DFT results

Calculations on Pt2GeSi in Pmma with PET-OMAD-S (machine-learned potential) yield an energy of formation of -0.5 eV/atom. Calculations on AlGa2Y2N5 in Cm, No. 8 with DFT-LDA (remark: doubtful: it includes the strain energy of another functional's geometry) yield an energy of formation of -1.1 eV/atom. With PET-MAD-S 1.6 (machine-learned potential), we obtain for ordered InP0.2As0.8 in I-4m2, No. 119 an energy of formation of -0.4 eV/atom. Calculations on HfZr2TiN4 in R3m with MACE-MPA-0 (machine-learned potential) yield an energy of formation of -1.7 eV/atom. With r2SCAN meta-GGA, we obtain for Ni3PtGeSi3 in Pm, No. 6 (remark: doubtful: it includes the strain energy of another functional's geometry) an energy of formation of -0.5 eV/atom. With DFT (PBEsol), we obtain for SnSi2S5O in P1 an energy of formation of -0.8 eV/atom. With DFT-LDA, we obtain for SnCs2Br5Cl in I4mm, No. 107 an energy of formation of -1.6 eV/atom. Calculations on an ultrathin sheet of ordered HfSSe0.5Te0.5 in Pm, No. 6 (1 layer) with r2SCAN+D3(BJ) yield an energy of formation of -1.5 eV/atom. Calculations on TiCoSi in P-62m with DFT (PBE) yield an energy of formation of -0.8 eV/atom. Calculations on beta-GaSe in P63/mmc with PBE+D3(BJ) yield an energy of formation of -0.6 eV/atom. Measurements on GaSe (phase not stated) find a formation enthalpy of -161.2 kJ/mol. Calculations on Mg2CaS3O12 in P6_3/m, No. 176 with DFT-LDA (remark: doubtful: it includes the strain energy of another functional's geometry) yield an energy of formation of -2.3 eV/atom. Calculations on W3Ag5 in Im-3m, No. 229 with DFT-LDA (remark: doubtful: it includes the strain energy of another functional's geometry) yield an energy of formation of 1.0 eV/atom. Calculations on Cd2AsCl in P3m1 with PET-MAD-S 1.6 (machine-learned potential) yield an energy of formation of -0.5 eV/atom. With PET-MAD-S 1.6 (machine-learned potential), we obtain for CsK3Ag2SbBi in Pm an energy of formation of -0.5 eV/atom. With DFT-LDA, we obtain for an ultrathin sheet of Ta2PdS3Se3 in Cm, No. 8 (1 layer) (remark: doubtful: it includes the strain energy of another functional's geometry) an energy of formation of -0.8 eV/atom. Calculations on HfSnO4 in I41/amd with MACE-MPA-0+D3(BJ) (machine-learned potential) yield an energy of formation of -2.6 eV/atom. Calculations on Sr3Ca3Au2ZnHg in Amm2 with DFT (PBEsol) yield an energy of formation of -0.5 eV/atom. With PET-OMAD-S (machine-learned potential), we obtain for ordered In0.5Ga0.5Sb in I-42d, No. 122 an energy of formation of -0.1 eV/atom. With DFT (PBE), we obtain for Zr3CN2 in P-3m1, No. 164 (remark: doubtful: it includes the strain energy of another functional's geometry) an energy of formation of -1.5 eV/atom. Calculations on an ultrathin sheet of GaIn2Sb3Te9 with DFT-LDA yield an energy of formation of -0.1 eV/atom. With MACE-MPA-0+D3(BJ) (machine-learned potential), we obtain for HfIn2Sc4MgO12 in C2, No. 5 an energy of formation of -3.0 eV/atom. With DFT (PBEsol), we obtain for SnLiNO in Pca2_1, No. 29 an energy of formation of -1.0 eV/atom. Calculations on SnPbCs2Br2Cl4 in I4/mmm, No. 139 with DFT (PBEsol) yield an energy of formation of -1.5 eV/atom. Calculations on HfVPd2Ni4Ge4 in I4mm with SevenNet-l3i5 (machine-learned potential) yield an energy of formation of -0.5 eV/atom.